Computed values

- reaction of aqueous VO(OH)3 with C2H4O2 to form VO(C2H3O2)(OH)2(H2O), ligand, in any protonation state: acetate: ωB97M-V/SMD//B3LYP-D4 with 12 explicit outer waters (remark: not checked against measurements, and ωB97M-V/SMD's mean absolute error on binding constants is 1.8 log units) logarithm of the equilibrium constant (log_10 K) at 25 °C -2.1, ΔG°_rxn(25 °C) 11.9 kJ/mol
- clean Si(001)-(2×1) surface with Ge as the topmost atomic layer, reaction Te (adatom) + Ge (top layer) → Te (top layer) + Ge (adatom) (an adatom's exchange into the top layer), surface supercell of 2.36 nm²: transition-state theory on rev-vdW-DF2//r2SCAN+rVV10 (remark: not checked against measurements; its electronic state is in doubt) lg(k/s⁻¹) at 400 °C 7.3, lg(k/s⁻¹) at 600 °C 8.6, lg(k/s⁻¹) at 800 °C 9.4, lg(k/s⁻¹) at 1000 °C 9.9